Calculated properties

LaMgON in Pmc2$_1$ by r2SCAN meta-GGA → theoretical E$_g$ 1.35 eV
YTaCo in P4/nmm by r2SCAN meta-GGA → theoretical E$_g$ 0.00 eV
Ta$_5$Mo$_4$Ni in P4/mmm by r2SCAN meta-GGA → theoretical E$_g$ 0.00 eV
Ba$_2$Ge$_2$Bi in P4/mbm by r2SCAN+rVV10 → theoretical E$_g$ 0.00 eV
Y$_3$Cu$_4$Al$_2$ in C2/m by r2SCAN meta-GGA → theoretical E$_g$ 0.00 eV
La$_3$As$_2$O$_7$Cl in P4$_2$/mnm by HSE06 hybrid DFT → theoretical E$_g$ 4.34 eV
K$_2$PdSe$_2$ in Immm by HSE06 hybrid DFT → theoretical E$_g$ 1.65 eV
PdVTe$_6$ in P$\bar{1}$ by HSE06 hybrid DFT → theoretical E$_g$ 0.00 eV